Computed values

1. CaMg5Se6 [#12], neutral Ca antisite on the Mg site (Ca_Mg) (site 2 of 3), 36-atom supercell: HSE06 calculated widest gap near the Fermi level 3.192 eV, calculated gap between filled and empty levels 3.192 eV
2. Hf2Zr3S7Se3, V substituting for Hf (next to 2 S and 4 Se) in a sheet, 1 in 4: HSE06 calculated widest gap near the Fermi level 0.983 eV, calculated gap between filled and empty levels 0.983 eV, net spin moment of the cell 1 μB, largest spin moment on one atom 1.158 μB
3. K2PdS2 [#36]: LDA calculated widest gap near the Fermi level 1.024 eV, calculated gap between filled and empty levels 1.024 eV
4. ordered MgPbSe1.5Te0.5 [#1], neutral vacancy on the Pb sublattice (V_Pb) (next to 4 Se and 2 Te), 32-atom supercell: HSE06 calculated widest gap near the Fermi level 1.728 eV, calculated gap between filled and empty levels 0.000 eV
5. In2AlN3 [#186], neutral vacancy on the Al sublattice (V_Al), 48-atom supercell: HSE06 calculated widest gap near the Fermi level 1.251 eV, calculated gap between filled and empty levels 1.251 eV, net spin moment of the cell 3 μB, largest spin moment on one atom 0.587 μB
6. zinc-blende CdSe, Pb-on-Cd substitution (Pb_Cd), 1 of 16 replaced: GAM calculated widest gap near the Fermi level 0.702 eV, calculated gap between filled and empty levels 0.702 eV [expt.: undoped CdSe (zincblende, F-43m): band gap 1.67 eV]
7. Na2NiO2 [#36]: HSEsol calculated widest gap near the Fermi level 3.733 eV, calculated gap between filled and empty levels 3.733 eV
8. HgZn2S3 [#146], neutral vacancy on the S sublattice (V_S) (site 1 of 4), 24-atom supercell: PBEsol calculated widest gap near the Fermi level 1.295 eV, calculated gap between filled and empty levels 1.295 eV
9. PoS [P1]: BEEF-vdW calculated widest gap near the Fermi level 0.499 eV, calculated gap between filled and empty levels 0.499 eV
10. TiPbO4 [#109], neutral vacancy on the O sublattice (V_O) (next to 1 Pb and 2 Ti), 24-atom supercell: HSE06 calculated widest gap near the Fermi level 2.114 eV, calculated gap between filled and empty levels 2.114 eV
11. Pb3O4 [#55]: DD-r2SCANH calculated widest gap near the Fermi level 2.307 eV, calculated gap between filled and empty levels 2.307 eV [expt.: Pb3O4 (red lead, P42/mbc): band gap 2.14 eV]
12. La2Ti2SiO9 [#12], Ce-on-La substitution (Ce_La) (19-fold site), 1 of 4 replaced: DD-r2SCANH calculated widest gap near the Fermi level 2.785 eV, net spin moment of the cell 1 μB, largest spin moment on one atom 0.965 μB